Calculated properties

At the DFT (LDA) level, Hf$_{0.5}$Zr$_{0.5}$O$_2$ (polar orthorhombic Pca2₁) doped with Y on 12.5% of the cation sublattice and charge-balanced by vacancies on 3.12% of O sites ((111) film under 0% biaxial strain, one quasirandom Hf$_{14}$Zr$_{14}$Y$_4$O$_{62}$ supercell, lowest of the unconstrained polarization-reversal paths found, 32 f.u. reversed) (remark: not checked against measurements) shows a polarization switching barrier of 62.6 meV per formula unit.
At the HSE06 on r2SCAN+rVV10 geometries level, wurtzite-structure ZnO containing 4.17 at.% sodium and 4.17 at.% aluminum relative to total cations (stress-free, one Zn$_{44}$Na$_2$Al$_2$O$_{48}$ SQS, homogeneous ferroelectric reversal along the path through the layered-hexagonal nonpolar reference) (remark: not checked against measurements) shows a polarization switching barrier of 120.4 meV per formula unit.